First-principles data

At the r²SCAN with semicore states level, an O atom (bonded to 1 In and 2 Ga at 1.85 to 2.31 Å) in amorphous In-Ga-Zn oxide (In:Ga:Zn = 3:2:1) (defect-free, quenched sample 5) (remark: such values missed their lab check; a learned potential made the glass; the sign means little, as η is near 1) shows a C_Q(¹⁷O) of -3.89 MHz.
According to HSE06 on r²SCAN geometries, an O atom (bonded to 2 Ga and 1 Zn; 1.90 Å from the defect) at interstitial H (charge +1; as a hydroxyl; nearest metals Zn at 2.4 Å, Zn at 2.4 Å, Zn at 2.6 Å, Ga at 2.7 Å and Zn at 2.7 Å) in amorphous gallium-zinc oxide (1:1 Ga:Zn) (remark: such values missed their lab check; a learned potential made the glass; includes a lasting rearrangement of the glass) has a C_Q(¹⁷O) of 4.96 MHz.
According to r2SCAN, an O atom (bonded to 2 In and 2 Zn; 2.32 Å from the defect) at interstitial H (charge -1; as a hydroxyl; nearest metals Zn at 2.3 Å, Zn at 2.3 Å, Zn at 2.6 Å, In at 2.6 Å and In at 2.6 Å) in amorphous indium-zinc oxide (1:5 In:Zn) (remark: such values missed their lab check; a learned potential made the glass; metals trap two of the electrons, and in HSE06 such forms are almost never as stable as charge +1) has a C_Q(¹⁷O) of 2.23 MHz and an asymmetry parameter of the nuclear quadrupole interaction of 0.64.
At the LAK on r²SCAN geometries level, an O atom (bonded to 4 In at 2.10 to 2.26 Å) in amorphous indium-zinc oxide (2:1 In:Zn) (defect-free quenched configuration #3) (remark: such values missed their lab check; a learned potential made the glass) shows a C_Q(¹⁷O) of -1.50 MHz.
At the r2SCAN level, an O atom (neighbours Zn at 1.92 Å (which has 4 O), In at 2.04 Å (4 O), In at 2.04 Å (5 O); 2.53 Å from the defect) at interstitial H (charge -1; as H on metal; nearest metals In at 1.9 Å, In at 2.0 Å, In at 2.9 Å, Zn at 3.1 Å and Zn at 3.4 Å) in amorphous indium-zinc oxide (5:1 In:Zn) (remark: such values missed their lab check; a learned potential made the glass; usually not the lowest form at this charge) shows a C_Q(¹⁷O) of 4.85 MHz and an asymmetry parameter of the nuclear quadrupole interaction of 0.33.
At the r²SCAN with semicore states level, an O atom (bonded to 1 Ga and 2 Zn at 1.84 to 2.12 Å) in amorphous Ga-Zn oxide (Ga:Zn = 1:2) (defect-free, quenched sample 4) (remark: such values missed their lab check; a learned potential made the glass) shows a C_Q(¹⁷O) of 3.22 MHz.
According to LAK on r²SCAN geometries, an O atom (bonded to 3 Ga; 2.57 Å from the defect) at interstitial H (charge -1; as a hydroxyl; nearest metals Ga at 2.5 Å, Ga at 2.6 Å, Ga at 2.9 Å, Ga at 3.2 Å and Ga at 3.2 Å) in amorphous Ga2O3 (remark: such values missed their lab check; a learned potential made the glass; it may ionize in a larger cell; metals trap two of the electrons) has a C_Q(¹⁷O) of 5.12 MHz.
According to HSE06 on r²SCAN geometries, an O atom (of a hydroxyl; neighbours Ga at 1.95 Å (which has 5 O), In at 2.12 Å (6 O); H at 0.982 Å; 0.98 Å from the defect) at interstitial H (charge +1; as a hydroxyl; nearest metals Ga at 2.3 Å, Ga at 2.6 Å, In at 2.8 Å, Zn at 2.9 Å and In at 3.0 Å) in melt-quenched amorphous InGaZnO4 (quench rate 3 K/ps) (remark: such values missed their lab check; a learned potential made the glass; includes a lasting rearrangement of the glass; the sign means little, as η is near 1) has a C_Q(¹⁷O) of 5.75 MHz and an asymmetry parameter of the nuclear quadrupole interaction of 0.93.
At the HSE06 on r²SCAN geometries level, an O atom (bonded to 2 In and 2 Zn; 3.98 Å from the defect) at an O vacancy with one H 2.5 Å away (charge -1; as H on metal; the missing O was bonded to 2 In, 1 Ga and 1 Zn; the metals nearest to the vacant site are In at 1.8 Å, In at 1.9 Å, In at 2.7 Å, In at 3.3 Å and Ga at 3.6 Å) in amorphous phase of In-Ga-Zn-O with 5:1:3 cation stoichiometry (remark: such values missed their lab check; a learned potential made the glass; it may ionize in a larger cell; metals trap two of the electrons, and in HSE06 such forms are almost never as stable as charge +1) shows a C_Q(¹⁷O) of -2.16 MHz.
According to r2SCAN, an O atom (bonded to 2 Ga and 1 Zn; 3.59 Å from the defect) at interstitial H (charge -1; as a hydroxyl; nearest metals In at 2.3 Å, Ga at 2.5 Å, Ga at 2.6 Å, Ga at 2.7 Å and Zn at 3.0 Å) in amorphous phase of In-Ga-Zn-O with 2:3:1 cation stoichiometry (remark: such values missed their lab check; a learned potential made the glass; metals trap two of the electrons, and in HSE06 such forms are almost never as stable as charge +1; includes a lasting rearrangement of the glass) has a C_Q(¹⁷O) of 6.79 MHz and an asymmetry parameter of the nuclear quadrupole interaction of 0.37.
At the LAK on r²SCAN geometries level, an O atom (bonded to 1 In, 1 Ga and 1 Zn; 3.37 Å from the defect) at an O vacancy (charge +2; the missing O was bonded to 4 Zn; nearest metals Zn at 1.9 Å, Zn at 2.0 Å, Zn at 2.2 Å, Zn at 2.5 Å and Zn at 3.4 Å) in amorphous phase of In-Ga-Zn-O with 1:1:4 cation stoichiometry (remark: such values missed their lab check; a learned potential made the glass; includes a lasting rearrangement of the glass) shows a C_Q(¹⁷O) of 5.48 MHz.
According to r2SCAN, an O atom (neighbours Ga at 1.84 Å (which has 3 O), In at 2.15 Å (6 O), In at 2.16 Å (5 O); 2.44 Å from the defect) at an O vacancy holding one H (charge -1; as H on metal; the missing O was bonded to 2 In and 1 Ga; nearest metals Ga at 1.5 Å, In at 1.8 Å, In at 2.3 Å, Ga at 3.0 Å and Ga at 3.3 Å) in amorphous In-Ga oxide (In:Ga = 1:1) (remark: such values missed their lab check; a learned potential made the glass; it may ionize in a larger cell; metals trap two of the electrons, and in HSE06 such forms are almost never as stable as charge +1; the sign means little, as η is near 1) has a C_Q(¹⁷O) of 4.33 MHz and an asymmetry parameter of the nuclear quadrupole interaction of 0.93.
At the HSE06 on r²SCAN geometries level, an O atom (bonded to 2 Ga and 1 Zn; 3.16 Å from the defect) at interstitial H (charge -1; as H on metal; nearest metals Zn at 1.6 Å, Ga at 1.8 Å, Ga at 2.4 Å, Ga at 2.8 Å and Ga at 2.9 Å) in amorphous phase of In-Ga-Zn-O with 1:4:1 cation stoichiometry (remark: such values missed their lab check; a learned potential made the glass; usually not the lowest form at this charge; includes a lasting rearrangement of the glass) shows a C_Q(¹⁷O) of 4.72 MHz.
According to LAK on r²SCAN geometries, an O atom (bonded to 1 In, 1 Ga and 1 Zn; 3.11 Å from the defect) at an O vacancy holding one H (charge -1; as H on metal; the missing O was bonded to 2 In and 2 Zn; nearest metals Zn at 1.7 Å, Zn at 1.9 Å, In at 2.4 Å, Zn at 2.5 Å and Ga at 3.2 Å) in amorphous phase of In-Ga-Zn-O with 3:1:1 cation stoichiometry (remark: such values missed their lab check; a learned potential made the glass; it may ionize in a larger cell; metals trap two of the electrons, and in HSE06 such forms are almost never as stable as charge +1; includes a lasting rearrangement of the glass) has a C_Q(¹⁷O) of 3.67 MHz.
At the r2SCAN level, an O atom (bonded to 2 In and 1 Ga; 3.78 Å from the defect) at interstitial H (charge +1; as a hydroxyl; nearest metals In at 2.5 Å, In at 2.5 Å, In at 2.8 Å, In at 3.0 Å and In at 3.3 Å) in amorphous In-Ga-Zn oxide (In:Ga:Zn = 4:1:1) (remark: such values missed their lab check; a learned potential made the glass) shows a C_Q(¹⁷O) of 4.75 MHz and an asymmetry parameter of the nuclear quadrupole interaction of 0.76.
According to r2SCAN, an O atom (bonded to 3 Ga; 3.95 Å from the defect) at an O vacancy holding two H (charge +2; as one H on metal and a hydroxyl; the missing O was bonded to 2 Ga and 1 Zn; nearest metals Zn at 1.7 Å, Ga at 1.8 Å, Ga at 3.1 Å, Ga at 3.3 Å and Ga at 3.3 Å) in amorphous Ga-Zn oxide (Ga:Zn = 2:1) (remark: such values missed their lab check; a learned potential made the glass; includes a lasting rearrangement of the glass) has a C_Q(¹⁷O) of 5.26 MHz and an asymmetry parameter of the nuclear quadrupole interaction of 0.44.
According to LAK on r²SCAN geometries, an O atom (bonded to 1 Ga and 2 Zn at 1.82 to 1.91 Å) in amorphous phase of In-Ga-Zn-O with 1:1:2 cation stoichiometry (defect-free quenched configuration #8) (remark: such values missed their lab check; a learned potential made the glass) has a C_Q(¹⁷O) of 3.98 MHz.
At the LAK on r²SCAN geometries level, an O atom (bonded to 5 Zn; 2.87 Å from the defect) at an O vacancy (charge 0; the missing O was bonded to 4 Zn; nearest metals Zn at 1.5 Å, Zn at 1.7 Å, Zn at 2.4 Å, Zn at 2.9 Å and Zn at 3.0 Å) in amorphous Ga-Zn oxide (Ga:Zn = 1:5) (remark: such values missed their lab check; a learned potential made the glass; includes a lasting rearrangement of the glass) shows a C_Q(¹⁷O) of -3.03 MHz.
According to r2SCAN, an O atom (bonded to 1 In and 2 Ga; 3.20 Å from the defect) at an O vacancy (charge 0; the missing O was bonded to 2 In and 1 Ga; nearest metals In at 1.8 Å, Ga at 1.8 Å, In at 2.5 Å, Ga at 3.6 Å and Ga at 3.6 Å) in amorphous indium-gallium oxide (1:2 In:Ga) (remark: such values missed their lab check; a learned potential made the glass) has a C_Q(¹⁷O) of -4.11 MHz and an asymmetry parameter of the nuclear quadrupole interaction of 0.75.
At the LAK on r²SCAN geometries level, an O atom (bonded to 1 In and 3 Zn; 3.40 Å from the defect) at an O vacancy with one H 2.6 Å away (charge -1; as H on metal; the missing O was bonded to 2 In and 1 Zn; the metals nearest to the vacant site are Zn at 1.7 Å, In at 1.7 Å, In at 1.9 Å, In at 3.2 Å and Zn at 3.7 Å) in amorphous indium-zinc oxide (1:2 In:Zn) (remark: such values missed their lab check; a learned potential made the glass; metals trap two of the electrons, and in HSE06 such forms are almost never as stable as charge +1; the sign means little, as η is near 1) shows a C_Q(¹⁷O) of -2.46 MHz.
At the r2SCAN level, an O atom (neighbours Ga at 1.91 Å (which has 4 O), In at 2.25 Å (5 O), In at 2.26 Å (5 O), In at 2.53 Å (6 O); 3.18 Å from the defect) at an O vacancy (charge +2; the missing O was bonded to 2 In and 2 Ga; nearest metals Ga at 2.3 Å, In at 2.3 Å, Ga at 2.4 Å, In at 2.6 Å and Ga at 3.4 Å) in amorphous indium-gallium oxide (3:1 In:Ga) (remark: such values missed their lab check; a learned potential made the glass; includes a lasting rearrangement of the glass) shows a C_Q(¹⁷O) of 2.83 MHz and an asymmetry parameter of the nuclear quadrupole interaction of 0.84.
According to r2SCAN, an O atom (bonded to 2 In and 1 Zn; 3.55 Å from the defect) at an O vacancy (charge 0; the missing O was bonded to 2 In and 2 Zn; nearest metals Zn at 1.7 Å, In at 1.8 Å, In at 2.1 Å, Zn at 2.3 Å and Zn at 3.0 Å) in amorphous indium-zinc oxide (1:1 In:Zn) (remark: such values missed their lab check; a learned potential made the glass) has a C_Q(¹⁷O) of 4.59 MHz and an asymmetry parameter of the nuclear quadrupole interaction of 0.70.
According to LAK on r²SCAN geometries, an O atom (bonded to 2 Ga and 1 Zn at 1.83 to 1.96 Å) in amorphous phase of In-Ga-Zn-O with 1:2:1 cation stoichiometry (defect-free quenched configuration #8) (remark: such values missed their lab check; a learned potential made the glass) has a C_Q(¹⁷O) of 4.74 MHz.
According to r2SCAN, an O atom (bonded to 2 Ga and 2 Zn; 3.53 Å from the defect) at interstitial H (charge -1; as a hydroxyl; nearest metals Zn at 2.5 Å, Ga at 2.5 Å, Ga at 2.6 Å, Ga at 2.6 Å and Ga at 2.8 Å) in amorphous gallium-zinc oxide (5:1 Ga:Zn) (remark: such values missed their lab check; a learned potential made the glass; metals trap two of the electrons) has a C_Q(¹⁷O) of 1.91 MHz and an asymmetry parameter of the nuclear quadrupole interaction of 0.43.
According to HSE06 on r²SCAN geometries, an O atom (bonded to 4 In; 3.24 Å from the defect) at an O vacancy (charge 0; the missing O was bonded to 3 In; nearest metals In at 1.6 Å, In at 1.9 Å, In at 2.3 Å, In at 3.3 Å and In at 3.5 Å) in amorphous indium-gallium oxide (2:1 In:Ga) (remark: such values missed their lab check; a learned potential made the glass) has a C_Q(¹⁷O) of 1.58 MHz.
According to r2SCAN, an O atom (bonded to 1 In, 1 Ga and 2 Zn; 2.88 Å from the defect) at an O vacancy holding one H (charge -1; as H on metal; the missing O was bonded to 2 In and 1 Ga; nearest metals In at 1.9 Å, Ga at 1.9 Å, In at 2.4 Å, Zn at 2.6 Å and Zn at 3.3 Å) in amorphous In-Ga-Zn oxide (In:Ga:Zn = 2:1:3) (remark: such values missed their lab check; a learned potential made the glass; it may ionize in a larger cell; metals trap two of the electrons, and in HSE06 such forms are almost never as stable as charge +1; the sign means little, as η is near 1) has a C_Q(¹⁷O) of -2.52 MHz and an asymmetry parameter of the nuclear quadrupole interaction of 0.90.
According to HSE06 on r²SCAN geometries, an O atom (bonded to 1 In and 3 Zn; 3.07 Å from the defect) at an O vacancy (charge 0; the missing O was bonded to 2 In and 1 Zn; nearest metals Zn at 1.2 Å, In at 1.9 Å, In at 2.1 Å, Zn at 3.2 Å and Zn at 3.4 Å) in amorphous In-Zn oxide (In:Zn = 1:3) (remark: such values missed their lab check; a learned potential made the glass) has a C_Q(¹⁷O) of 2.85 MHz.
At the r2SCAN level, an O atom (bonded to 1 In and 2 Ga; 2.92 Å from the defect) at an O vacancy holding one H (charge +1; as H on metal; the missing O was bonded to 3 Ga; nearest metals Ga at 1.9 Å, Ga at 2.1 Å, Ga at 2.4 Å, Ga at 3.4 Å and Ga at 3.6 Å) in amorphous indium-gallium oxide (1:5 In:Ga) (remark: such values missed their lab check; a learned potential made the glass; includes a lasting rearrangement of the glass) shows a C_Q(¹⁷O) of 5.80 MHz and an asymmetry parameter of the nuclear quadrupole interaction of 0.43.
According to LAK on r²SCAN geometries, an O atom (bonded to 3 In and 1 Zn; 3.16 Å from the defect) at an O vacancy with one H 3.6 Å away (charge -1; as H on metal; the missing O was bonded to 3 In and 1 Ga; the metals nearest to the vacant site are Zn at 1.5 Å, Ga at 1.6 Å, In at 2.5 Å, Zn at 2.8 Å and Zn at 3.5 Å) in amorphous In-Ga-Zn oxide (In:Ga:Zn = 3:1:2) (remark: such values missed their lab check; a learned potential made the glass; it may ionize in a larger cell; metals trap two of the electrons, and in HSE06 such forms are almost never as stable as charge +1) has a C_Q(¹⁷O) of -1.96 MHz.
At the r2SCAN level, an O atom (bonded to 3 In; 3.26 Å from the defect) at interstitial H (charge -1; as H on metal; nearest metals In at 1.8 Å, In at 2.0 Å, In at 2.9 Å, In at 3.1 Å and In at 3.1 Å) in amorphous In2O3 (remark: such values missed their lab check; a learned potential made the glass; usually not the lowest form at this charge; includes a lasting rearrangement of the glass) shows a C_Q(¹⁷O) of 3.75 MHz and an asymmetry parameter of the nuclear quadrupole interaction of 0.78.